Compound & Symmetry & System & Method & Remark & Result \\
\hline
the aqueous reaction NH3 + Ga(OH)2(NHGa(OH)2(H2O))(H2O) → Ga(OH)2(NH2)(H2O) + Ga(OH)2(NH2)(H2O) & - & undissociated molecules at 1 mol/L in pure water, no explicit solvent & PBE0-D3(BJ)/SMD//B3LYP-D4 & checked against only a few measurements & free-energy change ΔG from reactants to products at 25 °C -49.7 kJ/mol \\
a rearranged form of bare β-Ga2O3(010), after adsorbing 0.7 HBr per nm² & - & 1.37 nm² cell & r2SCAN+rVV10 & - & Q$_{Bader}$ (mean, before modification) of surface Ga that ends up bonded to 1 added Br 1.93 e; Q$_{Bader}$ (mean, after modification) of surface Ga bonded to 1 added Br 1.86 e; average initial length of the Ga–O back bonds left unbroken by the modification, for surface Ga atoms that bond to 1 added Br 1.877 Å; mean Ga–O back-bond length after modification, intact back bonds of surface Ga bonded to 1 added Br 1.988 Å \\
TaH(CH$_3$)$_2$Cl$_2$···AlH$_2$(CH$_3$) product complex formed by gas-phase ligand exchange between Ta(CH$_3$)$_3$Cl$_2$ and AlH$_3$ & - & calculated as a singlet & PBE0-D3(BJ)//ωB97X-D3(BJ) & not checked against measurements & H$_{rel}$ (298 K, separated reactants as zero) -122.8 kJ/mol \\
β-Si3N4 & P63/m & Fe on Si's site, net spin 4 μB at charge 0 and 5 μB at charge -1 & r2SCAN + one-dimensional multiphonon theory with HSE06 coupling & the spin is unsure; may be a broken-symmetry spin state; from an extrapolated curve; near or past the s-wave limit, so it only shows fast capture; such values missed their lab check badly, and real capture can be far faster & direct MPE hole capture cross section at 300 K (initial charge -1) 7.9e-14 cm² \\